DFT results

clean W(110) vs. a-Si3N4 bearing 4.3 NH2/nm² and 4.3 NH/nm², initial uptake of tetrakis(dimethylamido)hafnium after the inhibitor trichloro(propyl)silane (100 Pa; a full layer wherever it stays), at 10 Pa precursor
functional: transition-state theory on r2SCAN+rVV10 (no better than guessing on published processes)
remark: this method missed its lab check on sticking probabilities; first steps on ideal surfaces, not a film's selectivity; one patch of a glass that a learned potential made; the slab has a lower form; this approach missed its lab check on selectivity; uptake on Si3N4 is rough; uptake on W(110) is rough
log10 of the uptake rate on W(110) over that on Si3N4 (150 °C): 31.3